lead tin iodide PbSnI$_{4}$, nanosheet; GGA-PBE; electron affinity: 3.96 eV
W2AlNi (Pmm2), at 8 GPa; GGA-PBEsol; cell volume per atom: 13.6 Å³ per atom
IrNiSi4 (P4/mmm); PET-OMat-S (machine-learned potential) (remark: without LO-TO splitting); maximum zone-center phonon frequency (no LO-TO splitting): 424 cm⁻¹
orthorhombic ordered Ta$_{0.5}$Nb$_{0.5}$N (No. 40); r²SCAN (remark: doubtful: it includes the strain energy of another functional's geometry); heat of formation: -1.31 eV/atom
tetragonal tin zinc oxide SnZnO$_{2}$ (No. 99), at 2 GPa; PBE+D3(BJ); ΔV/V$_{0}$: -7.163 %
rhombohedral zinc indium scandium oxide Zn$_{3}$InScO$_{6}$ (No. 160), +3% uniaxial strain along [11-20], other dimensions held; GGA-PBEsol; calculated min. direct gap: 0.994 eV
cubic magnesium lanthanum manganese oxide Mg$_{3}$LaMn$_{4}$O$_{12}$ (No. 204); PBE+U; largest local spin magnetic moment μ$_{spin}$: 3.390 μ_B
orthorhombic strontium lead titanium oxide Sr$_{2}$PbTiO$_{6}$ (No. 38); SevenNet-l3i5 (machine-learned potential); heat of formation: -2.37 eV/atom
CuAl2-type CrSb$_{2}$, spins alternating (100) planes; LDA (remark: doubtful: it includes the strain energy of another functional's geometry); energy difference ΔE relative to the ferromagnetically initialised solution: 71.24 meV per Cr atom
titanium molybdenum telluride TiMoTe$_{4}$, nanosheet; GGA-PBE (remark: doubtful); work function: 4.85 eV
rhombohedral ordered CdGa$_{0.5}$In$_{1.5}$O$_{4}$ (No. 166), on the lattice of Zn2GaIn3O8; r²SCAN; calculated min. direct gap: 1.977 eV
trigonal C$_{5}$HfSi$_{4}$ (No. 156); optB88-vdW; calculated bandgap: 1.09 eV
TiMoCN (R3m); GGA-PBEsol; DOS near E$_{F}$ (about ±0.2 eV): 0.393 states/eV per atom; average v$_{F}$: 5.248 10⁵ m/s
AlNiCu (P3m1); GGA-PBE; DOS near E$_{F}$ (about ±0.2 eV): 0.534 states/eV per atom
cubic lithium yttrium bromide Li$_{3}$YBr$_{6}$ (No. 225); HSE06@PBE; calculated bandgap: 3.99 eV
GdNi5 (P6/mmm), +1.5% uniaxial strain along [11-20]; GGA-PBEsol; net magnetic moment μ: 1.37 μB/atom [measured: unstrained GdNi5 (CaCu5 type, P6/mmm): saturation moment per atom = 1.13 μB (saturation moment per rare earth ion, Ni non-magnetic)]
trigonal manganese cobalt vanadium oxide Mn$_{2}$Co$_{2}$V$_{2}$O$_{9}$ (No. 165); r²SCAN; calculated lowest unoccupied minus highest occupied band energy on the Brillouin-zone sampling grid (can exceed the band gap, 0 if smaller than 0.1 eV): 0.35 eV
orthorhombic ordered PbZr$_{0.5}$Ti$_{0.5}$O$_{3}$ (No. 44), +1.5% shear strain between [001] and [010]; SevenNet-l3i5+D3(BJ) (machine-learned potential); total energy per atom referenced to zero strain: 0.295 meV per atom; stress in shear: 0.552 GPa
trigonal chromium nickel selenide CrNiSe$_{2}$ (No. 164), -0.8% uniaxial strain along [1-100]; PET-OMat-S (machine-learned potential); total energy per atom referenced to zero strain: 0.281 meV per atom; axial stress under uniaxial loading (tensile positive): -0.674 GPa
SrNbO3 (I4/mcm); SevenNet-l3i5 (machine-learned potential); heat of formation: -2.76 eV/atom
tetragonal Mn-Fe-Ni compound MnFeNi$_{6}$ (No. 123), +1.6% biaxial strain in the (001) plane; MEAM (force field); total energy per atom referenced to zero strain: 3.792 meV per atom; average in-plane normal stress (+ tensile, − compressive): 3.323 GPa
tetragonal ordered Zr$_{0.5}$Ti$_{0.5}$N (No. 123); GGA-PBEsol; cell volume per atom: 10.7 Å³ per atom
GaAlPSb (Pmm2); MACE-MPA-0 (machine-learned potential); Θ$_{D}$ (elastic): 321.6 K
KMnH3 (Pm-3m); SevenNet-0 (machine-learned potential); compression modulus: 38 GPa